1. Pr2Co12P7 (space group P-6): r²SCAN shear modulus 103 GPa, Young's modulus 261 GPa
2. BaLaMgF7 (space group P-1), NM calculation: r2SCAN+U density 4.92 g/cm³
3. Zn3VO5 (space group C2): r2SCAN+U (remark: the magnetic order is undecided) largest atomic moment 0.81 μB, magnetisation 0.12 T, lead of parallel spins over the best other order 0.0 meV per magnetic atom
4. WMn2 (space group P6_3/mmc): r²SCAN net magnetic moment 0.0 μB per atom
5. Fe9Al13Ge2 (space group C2/m), u: 7.2, double counting: fixed, bands: r2scan, kelvin: 600: r2SCAN+DMFT at 600 K with U = 7.2 eV and a fixed double counting, paramagnetic paramagnet's gap by DMFT 0.0 eV, mass enhancement by DMFT 1.22, electronic heat capacity coefficient γ by DMFT, per formula unit 11.8 mJ/(mol K²)
6. Hf2TiN4 (space group P2/c): r²SCAN calculated least direct gap 1.12 eV
7. In2O3 (space group R-3), no spin: r2SCAN+U formation energy -1.9 eV per atom [measured: In2O3 (Ia-3): formation enthalpy -221.3 kcal/mol (298 K)]
8. Li2Ni3O5 (space group C2/m): r2SCAN+U shear modulus 87 GPa, Young's modulus 219 GPa